GeSiS$_{3}$ in #14, nanosheet, 2 monolayers | DFT-LDA | IP 6.02 eV
Sc3Hf4Zr4 in P-1, neutral Hf vacancy (next to 6 Hf, 1 Sc and 5 Zr), 44-atom cell, from the pure elements | rev-vdW-DF2 (remark: doubtful: it includes the strain energy of another functional's geometry) | formation energy 2.24 eV
CoCuAl2 in Fm-3m, neutral Al-on-Cu antisite, 32-atom cell | r²SCAN | electronic DOS in a window of about ±0.4 eV centered on the Fermi energy 0.476 states/eV per atom
Mn$_{5}$ZnGa$_{2}$ in #139 | HSE | theoretical band gap E$_{g}$ 0.00 eV
La$_{3}$HfSb$_{5}$ in #193, point defect $\mathrm{Zr_{La}}$, 1 of 12 replaced | r²SCAN+SOC (remark: doubtful: it includes the strain energy of another functional's geometry) | substitution energy 2.33 eV
Rb$_{2}$Cd$_{5}$As$_{4}$ in #63, point defect $\mathrm{Ag_{Cd}}$ (site 3 of 3), 1 of 20 replaced | HSE | substitution energy 1.01 eV
MgYAl, (10$\bar{1}$0)-oriented slab, thickness of about 9 Å, with substitution of the outermost Y by Sc | HSE | electronic DOS in a window of about ±0.2 eV centered on the Fermi energy 0.856 states/eV per atom
YCo$_{4}$Sn$_{6}$ (100) surface in #121, 9.9 Å thick film | HSE | electronic DOS in a window of about ±0.2 eV centered on the Fermi energy 0.246 states/eV per atom | near-E$_{F}$ spin polarization 31.64 % | largest atomic spin magnetic moment 1.868 μB
ZrRhAu (110) surface in #107, 12.1 Å thick film | PET-OMAD-S (machine-learned potential) | surface energy γ 1.39 J m-2
Cs$_{2}$ZnSi in #63 | HSE12s | electron band mass 0.47 m_e
Y$_{2}$Ge$_{3}$N$_{4}$O$_{3}$ in #113 | MACE-MPA-0 (machine-learned potential) (remark: without LO-TO splitting) | maximum zone-center phonon frequency (no LO-TO splitting) 855 cm^-1
BaAuIn$_{2}$Si in #107, point defect $\mathrm{V_{Ba}}^{×}$, 25-atom host supercell, chemical potentials taken from the elemental phases | SOGGA (remark: doubtful: it includes the strain energy of another functional's geometry) | formation energy 3.74 eV
Sr$_{3}$Pt$_{7}$Zn$_{2}$ in #12, point defect $\mathrm{Ga_{Zn}}$, 1 of 6 replaced | BEEF-vdW (remark: doubtful: it includes the strain energy of another functional's geometry) | substitution energy -0.36 eV
Co$_{2}$Al$_{5}$ in #194, point defect $\mathrm{Ni_{Co}}$ (6-fold site), 1 of 8 replaced | r²SCAN | electronic DOS in a window of about ±0.4 eV centered on the Fermi energy 0.256 states/eV per atom
MgHg$_{2}$ZnS$_{4}$ (11$\bar{2}$0) surface in #160, 4.0 Å thick film | AM05 | electron affinity χ 3.27 eV
In$_{2}$SnMoO$_{8}$ (100) surface in #65, 10.0 Å thick film | LAK (remark: doubtful: it includes the strain energy of another functional's geometry) | surface energy γ 2.04 J m-2